First-principles data

[the study of doping limits (r2SCAN+rVV10, against HSE06's band edges)] HgInPSe in R3m: p-type Fermi-level pinning energy above the valence-band maximum = 0.95 eV
[the study of doping limits (r2SCAN+rVV10, against HSE06's band edges)] GaAlN₂ in Pna2₁: p-type Fermi-level pinning energy above the valence-band maximum = 0.17 eV, n-type doping limit below the conduction band minimum = -0.43 eV
[the study of doping limits (r2SCAN, against HSE06's band edges)] scheelite-type calcium molybdate: p-type Fermi-level pinning energy above the valence-band maximum = 1.24 eV, n-type doping limit below the conduction band minimum = -0.37 eV
[the study of doping limits (r2SCAN+rVV10, against HSE06's band edges)] AgHg2InTe4 in I-4: p-type Fermi-level pinning energy above the valence-band maximum = 0.19 eV, n-type doping limit below the conduction band minimum = -0.17 eV, lower of the two doping limits, each measured into the gap from its band edge = -0.17 eV